Calculated properties

triclinic CuFeBr2I2 (space group P1), +2% biaxial strain in the (001) plane by HSE03 => total magnetic moment per atom 0.00 Bohr magnetons per atom
monoclinic MnGeSe4 (space group C2/m), spins ferromagnetic by HSE06 => total magnetic moment per atom 0.47 Bohr magnetons per atom